| compound | case | method | remark | min(apc, bpc, cpc) [Å] | median of the three pseudocubic lattice parameters [Å] | longest pseudocubic lattice constant [Å] |
|---|---|---|---|---|---|---|
| monoclinic (P21/c) ZrO2 with La on 6.25% of the cation sites and compensating vacancies on 1.56% of the O sites, with the dopants filling adjacent cation planes in turn, normal to the polar phase's b axis | stress-free, Zr30La2O63 cell | PBEsol | not checked against measurements | 5.153 | 5.243 | 5.306 |
| antipolar orthorhombic (Pbca) Hf0.5Zr0.5O2 with La on 3.12% of the cation sites, Sc on 3.12% of the cation sites and compensating vacancies on 1.56% of the O sites | stress-free, one quasi-random Hf15Zr15LaScO63 cell | r²SCAN | not checked against measurements | 5.033 | 5.105 | 5.261 |
| tetragonal (P42/nmc) ZrO2:Sc with Sc at a cation-site fraction of 6.25% and compensating V_O at an O-site fraction of 1.56% | clamped to the polar phase's (001) plane at -2% biaxial strain, in its own lowest orientation, one quasi-random Zr30Sc2O63 cell | r²SCAN+rVV10 | not checked against measurements | 4.959 | 5.114 | 5.155 |
| Ti:HfO2 in the antipolar Pbca phase, 6.25 cation% Ti | clamped to the polar phase's (001) plane at -2% biaxial strain, in its own lowest orientation, one quasi-random Hf30Ti2O64 cell | r²SCAN+rVV10 | not checked against measurements | 4.899 | 5.118 | 5.207 |
| tetragonal (P42/nmc) HfO2 with La on 6.25% of the cation sites and compensating vacancies on 1.56% of the O sites, with the dopants filling adjacent cation planes in turn, normal to the polar phase's c axis | stress-free, Hf30La2O63 cell | r²SCAN+rVV10 | not checked against measurements; the tetragonal cell is distorted, and is tetragonal only on average | 5.097 | 5.108 | 5.156 |
| monoclinic (P21/c) ZrO2 with Ca on 3.12% of the cation sites and compensating vacancies on 1.56% of the O sites | clamped to the polar phase's (111) plane at +1% biaxial strain, in its own lowest orientation, one quasi-random Zr31CaO63 cell | r²SCAN+rVV10 | not checked against measurements | 4.963 | 5.115 | 5.324 |
| tetragonal (P42/nmc) HfO2 with Gd on 6.25% of the cation sites and F on 3.12% of the anion sites | stress-free, one quasi-random Hf30Gd2O62F2 cell | PBEsol | not checked against measurements; the tetragonal cell is distorted, and is tetragonal only on average | 5.080 | 5.092 | 5.186 |
| tetragonal P42/nmc HfO2 with Al and Ta substituting 3.12% and 3.12% of the cations, respectively | stress-free, one quasi-random Hf30AlTaO64 cell | r²SCAN | not checked against measurements; the tetragonal cell is distorted, and is tetragonal only on average | 5.057 | 5.087 | 5.245 |
| monoclinic (P21/c) Hf0.5Zr0.5O2 with Mn on 3.12% of the cation sites and compensating vacancies on 1.56% of the O sites | stress-free, one quasi-random Zr16Hf15MnO63 cell | r²SCAN | not checked against measurements | 5.139 | 5.199 | 5.315 |
| antipolar orthorhombic Pbca HfO2 with an uncompensated oxygen-vacancy concentration of 1.56% of O sites | clamped to the polar phase's (001) plane at -2% biaxial strain, in its own lowest orientation, Hf32O63 cell | r²SCAN+rVV10 | not checked against measurements | 4.916 | 5.125 | 5.222 |
| tetragonal ZrO2 (P42/nmc) whose cation sites are 3.12% Gd and 3.12% Ga and whose O sites are 1.56% vacant for charge compensation | stress-free, one quasi-random Zr30GdGaO63 cell | r²SCAN | not checked against measurements | 5.099 | 5.103 | 5.216 |
| HfO2:Al,Nb (3.12 and 3.12 cat%, respectively) in the monoclinic P21/c phase | stress-free, one quasi-random Hf30AlNbO64 cell | LDA | not checked against measurements | 5.035 | 5.118 | 5.213 |
| monoclinic (P21/c) Hf0.5Zr0.5O2 with V on 12.5% of the cation sites and compensating vacancies on 3.12% of the cation sites | stress-free, one quasi-random Zr14Hf13V4O64 cell | HSE06 | not checked against measurements | 5.095 | 5.126 | 5.352 |
| ZrO2 (monoclinic, P21/c) | clamped to the polar phase's (011) plane at +3% biaxial strain, in its own lowest orientation | r²SCAN+rVV10 | not checked against measurements | 4.936 | 5.075 | 5.429 |
| tetragonal (P42/nmc) HfO2 with La on 12.5% of the cation sites, Ge on 6.25% of the cation sites and compensating vacancies on 3.12% of the O sites | stress-free, one quasi-random Hf26La4Ge2O62 cell | r²SCAN | not checked against measurements; the tetragonal cell is distorted, and is tetragonal only on average | 5.146 | 5.158 | 5.197 |
| monoclinic (P21/c) HfO2 with uncompensated vacancies on 1.56% of the O sites | stress-free, Hf32O63 cell | r²SCAN+rVV10 | not checked against measurements | 5.087 | 5.186 | 5.248 |
| antipolar orthorhombic (Pbca) HfO2 with Sm on 12.5% of the cation sites and compensating vacancies on 3.12% of the O sites | stress-free, one quasi-random Hf28Sm4O62 cell | PBEsol | not checked against measurements | 5.066 | 5.123 | 5.227 |
| ZrO2:Sc,F (Pbcn, Sc cation fraction 12.5%, F anion fraction 6.25%) | stress-free, one quasi-random Zr28Sc4O60F4 cell | r²SCAN | not checked against measurements | 4.980 | 5.238 | 5.721 |
| Hf0.5Zr0.5O2:Mg (3.12 cat%) in the monoclinic P21/c phase with compensating V_O on 1.56% of sites | clamped to the polar phase's (111) plane at -1% biaxial strain, in its own lowest orientation, one quasi-random Zr16Hf15MgO63 cell | LDA | not checked against measurements; the monoclinic phase is strongly distorted | 5.010 | 5.117 | 5.295 |
| Ce-doped tetragonal Hf0.5Zr0.5O2 (P42/nmc) with 6.25% of the cation sites substituted | clamped to the polar phase's (111) plane at 0% biaxial strain, in its own lowest orientation, one quasi-random Hf15Zr15Ce2O64 cell | r²SCAN | not checked against measurements | 5.096 | 5.103 | 5.239 |
| Sn-substituted HfO2 (monoclinic, P21/c) with a Sn cation fraction of 18.8% | stress-free, one quasi-random Hf26Sn6O64 cell | r²SCAN+rVV10 | not checked against measurements | 5.104 | 5.141 | 5.312 |
| Ti-doped tetragonal Hf0.5Zr0.5O2 (P42/nmc) with 18.8% of the cation sites substituted | stress-free, one quasi-random Hf13Zr13Ti6O64 cell | PBEsol | not checked against measurements; the tetragonal cell is distorted, and is tetragonal only on average | 5.025 | 5.027 | 5.225 |
| tetragonal (P42/nmc) Hf0.5Zr0.5O2 with La on 6.25% of the cation sites and compensating vacancies on 1.56% of the O sites | clamped to the polar phase's (111) plane at +1% biaxial strain, in its own lowest orientation, one quasi-random Hf15Zr15La2O63 cell | PBEsol | not checked against measurements; the tetragonal cell is distorted, and is tetragonal only on average | 5.108 | 5.129 | 5.223 |
| ZrO2:B (12.5 cat%) in the monoclinic P21/c phase with compensating V_O on 3.12% of sites | stress-free, one quasi-random Zr28B4O62 cell | r²SCAN+rVV10 | not checked against measurements | 5.144 | 5.174 | 5.297 |
| Hf0.5Zr0.5O2:Lu (6.25 cat%) in the monoclinic P21/c phase with compensating V_O on 1.56% of sites | clamped to the polar phase's (001) plane at -2% biaxial strain, in its own lowest orientation, one quasi-random Hf15Zr15Lu2O63 cell | r²SCAN+rVV10 | not checked against measurements | 4.950 | 5.150 | 5.366 |
| antipolar orthorhombic (Pbca) ZrO2 with La on 12.5% of the cation sites and compensating vacancies on 3.12% of the O sites, with the dopants filling adjacent cation planes in turn, normal to the polar phase's c axis | stress-free, Zr28La4O62 cell | r²SCAN | not checked against measurements; the antipolar phase is strongly distorted | 5.134 | 5.204 | 5.267 |
| tetragonal P42/nmc ZrO2 with Sr and W substituting 3.12% and 3.12% of the cations, respectively | stress-free, one quasi-random Zr30SrWO64 cell | r²SCAN | not checked against measurements | 5.107 | 5.114 | 5.265 |
| P21/c HfO2 co-doped with 3.12% Y and 3.12% Sc on the cation sublattice, charge-compensated by vacancies on 1.56% of O sites | stress-free, one quasi-random Hf30YScO63 cell | HSE06 | not checked against measurements | 5.142 | 5.183 | 5.303 |
| antipolar orthorhombic Pbca Hf0.5Zr0.5O2 with a scandium cation fraction of 6.25% and a compensating oxygen-vacancy concentration of 1.56% of O sites | clamped to the polar phase's (111) plane at +2% biaxial strain, in its own lowest orientation, one quasi-random Hf15Zr15Sc2O63 cell | r²SCAN+rVV10 | not checked against measurements | 5.062 | 5.122 | 5.269 |
| polar Pca2₁ orthorhombic HfO2 | clamped to the polar phase's (011) plane at +3% biaxial strain, in its own lowest orientation | r²SCAN+rVV10 | not checked against measurements | 5.032 | 5.077 | 5.388 |
| tetragonal P42/nmc HfO2 with Gd and Ta substituting 6.25% and 6.25% of the cations, respectively | stress-free, one quasi-random Hf28Gd2Ta2O64 cell | r²SCAN+rVV10 | not checked against measurements; the tetragonal cell is distorted, and is tetragonal only on average | 5.076 | 5.077 | 5.194 |
| tetragonal (P42/nmc) Hf0.5Zr0.5O2 with Ga on 6.25% of the cation sites and F on 3.12% of the anion sites | stress-free, one quasi-random Hf15Zr15Ga2O62F2 cell | LDA | not checked against measurements | 5.017 | 5.018 | 5.128 |